Calculated properties

formula & case & method & remark & thermochemical threshold energy at 0 K [eV] \\
\hline
electron-induced breakup of a free MoH$_2$Cl$_2$ molecule into structurally rearranged MoH$_2$Cl⁺, a neutral chlorine atom and 2 outgoing electrons & - & PBE0-D3(BJ)//ωB97X-D3(BJ) & not checked against measurements & 12.01 \\
gas-phase dissociative ionization e⁻ + ZnMeBr → ZnBr⁺ + CH3 + 2 e⁻ & - & B2GP-PLYP-D3(BJ)//ωB97X-D3(BJ) & not checked against measurements & 11.74 \\
dissociative ionization of gaseous SbH by electron impact to give Sb + H⁺ + 2 e⁻ & - & CCSD(T)//ωB97X-D3(BJ) & not checked against measurements & 16.01 \\
reaction AlF$_3$(C$_2$H$_4$)(g) + e⁻ → AlF$_2$(C$_2$H$_4$)(g) + F⁻(g) & - & ωB97M-V//ωB97X-D3(BJ) & not checked against measurements & 2.91 \\
gas-phase dissociative electron attachment e⁻ + Mo(O)EtCl → MoEtCl + O⁻ & - & B2GP-PLYP-D3(BJ)//ωB97X-D3(BJ) & not checked against measurements; a ground state's spin is unsure & 5.23 \\
the gas-phase dissociative electron attachment e⁻ + SnMe3(Me-amd) → SnMe3⁻ + Me-amd & Me-amd: N,N'-dimethylacetamidinato & r2SCAN-D4//ωB97X-D3(BJ) & not checked against measurements & 1.36 \\
gas-phase dissociative ionization e⁻ + BMeBr → BMe⁺ + Br + 2 e⁻ & - & ωB97M-V//ωB97X-D3(BJ) & not checked against measurements & 11.91 \\
gas-phase negative ion formation via e⁻ + FeCl(CO) → Fe(CO)⁻ + Cl & - & PBE0-D3(BJ)//ωB97X-D3(BJ) & not checked against measurements & 3.98 \\